r2SCAN+rVV10 run on orthorhombic CuPdSbS3 (space group P2_12_12_1) finished: density = 5.48 g/cm³, energy above competing phases = -27 meV/atom, cohesive energy = 3.85 eV/atom
r2SCAN meta-GGA run on double perovskite Ca3WO6 finished: density = 5.18 g/cm³, energy above competing phases = 8 meV/atom, cohesive energy = 6.19 eV/atom
r2SCAN+rVV10 run on orthorhombic Er5Bi2 (space group Cmcm) finished: density = 10.48 g/cm³, states at Fermi level = 0.84 per eV per atom
r2SCAN meta-GGA run on tetragonal Ca2YIr4Ge4 (space group I-42m) finished: density = 9.39 g/cm³, energy above competing phases = 51 meV/atom, cohesive energy = 5.52 eV/atom, states at Fermi level = 0.28 per eV per atom
r2SCAN meta-GGA run on Mg3As2 (space group Ia-3) finished: density = 3.15 g/cm³, energy above competing phases = -227 meV/atom, cohesive energy = 2.97 eV/atom [measured: density 3.148 g/cm³ (Mn2O3 type)]
r2SCAN meta-GGA run on monoclinic DyPt8P2 (space group C2/m) finished: density = 16.64 g/cm³, energy above competing phases = -5 meV/atom, states at Fermi level = 0.40 per eV per atom
r2SCAN meta-GGA run on triclinic Na3LiWO5 (space group P-1) finished: density = 4.98 g/cm³, energy above competing phases = -2 meV/atom, cohesive energy = 4.93 eV/atom
r2SCAN meta-GGA run on Sc2Hg3In3 (space group Pmmm) finished: density = 9.83 g/cm³, energy above competing phases = 4 meV/atom, cohesive energy = 2.43 eV/atom, states at Fermi level = 0.52 per eV per atom